Simulation summary

Task: estimate the PBEsol result for the band of the bend of OH bonded to Hf (2 modes per cell) at the reacting site before the step Hf-O-H* + Zr(NMe2)4 → Hf-O-Zr(NMe2)3* + HNMe2 (earlier: HfCl4 binds at O-H and loses Cl as HCl, then H2O replaces the grafted group's Cl with OH, releasing HCl (three times)) on α-cristobalite SiO2(101) with 4.9 single silanols per nm² (1.6 nm² cell) (remark: such values missed their lab check in r2SCAN+rVV10; less sure, as it couples to atoms that were held).
Answer: harmonic band position averaged over modes with intensities as weights 647 cm^-1

Q: What does rev-vdW-DF2 on r2SCAN+rVV10 geometries give for the reaction Si-O + CH3OH → Si-OCH3 + H-O of one molecule with one Si-O bond in organosilicate glass (SiCOH) with CH3/Si = 1/3 (Si30C10O55H30 model) (one representative site, d(Si–O) = 1.64 Å, ∠Si–O–Si = 132°, attacked Si bound to 3 O + 1 C, leaving O to 2 Si) (remark: barely checked against measurements; the glass is a bond-switching model; probably about 0.2 eV too low, to judge by coupled cluster on molecules)?
A: The ETS (vs. free gas + empty glass) is 1.19 eV and the activation energy Ea from the lowest-energy pre-reaction state at the bond is 1.58 eV.

Task: estimate the B2GP-PLYP-D3(BJ)//ωB97X-D3(BJ) result for the gas-phase dissociative ionization e⁻ + ScCp2H → ScCp2⁺ + H + 2 e⁻ (remark: not checked against measurements).
Answer: thermodynamic threshold energy at 0 K 7.96 eV

Q: What does DD-PBE0 on HSE06 geometries give for Fe on Si's site in 3C-SiC (F-43m) (3C polytype, charge +1, spin 1/2, about D2d symmetry) (remark: the ground state is unsure; may be spin-contaminated)?
A: The combined contribution of all carbon atoms to the net spin magnetisation is -0.40 electrons, the combined contribution of all iron atoms to the net spin magnetisation is 1.34 electrons and the combined contribution of all silicon atoms to the net spin magnetisation is 0.06 electrons.

Q: What does HISS give for O vacancy near the amorphous La2O3/amorphous HfO2 interface (4-coordinated site (all Hf) in amorphous HfO2, 3.2 Å away from interface 1) (remark: one site in one model; shallow levels aren't counted; the defect moves or rebonds away from this site; a lower structure may be missing)?
A: The stable charge state at the VBM of amorphous La2O3 is 2 e and the stable charge state at the CBM of amorphous La2O3 is 0.00 e.

Task: estimate the r2SCAN result for a Ga atom (bonded to 6 O at 1.91 to 2.30 Å) in amorphous Ga2O3 (a-Ga2O3) (undefected host, quenched structure no. 7) (remark: such values missed their lab check; a learned potential made the glass; the sign means little, as η is near 1).
Answer: ⁷¹Ga quadrupolar coupling constant C_Q 11.5 MHz and electric-field-gradient (EFG) asymmetry η 0.98

Task: estimate the DD-r2SCAN result for the gallium vacancy (V_Ga) in zinc-blende gallium phosphide (F-43m, #216) (overall spin moment 3 μB when the defect charge is 0, 2 μB when it is -1) (remark: the spin is unsure; such values missed their lab check).
Answer: vertical emission energy for radiative capture of an electron by the defect in charge state 0 1.48 eV, vertical photoionization energy for electron emission from charge state -1 2.01 eV, vertical emission energy for radiative capture of a hole by the defect in charge state -1 0.35 eV and vertical absorption energy for exciting a valence band electron to the defect at charge 0 0.87 eV

Q: What does PBEsol ΔSCF on r2SCAN+rVV10 geometries give for a Zr atom (in C8H25N4Zr; bonded to 4 N, and to 2 O of the surface) of reacted Zr(NMe2)4 (turned into C8H25N4Zr (with H from the slab, on O)) on am-Al2O3 with a surface OH concentration of 7.2 per nm² (surface concentration Γ = 0.45 nm⁻²) (remark: its lab check passed, but had no case like this; one small patch, and a learned potential made the glass; the surface is metastable, as it has a lower form; its calibration, in a metal, may not carry over; other products may be lower; less sure for a transition metal in a compound)?
A: The Zr 3d5/2 binding energy (referenced to the vacuum level of the adsorbate-free surface, calibrated to one measured line) is 185.03 eV.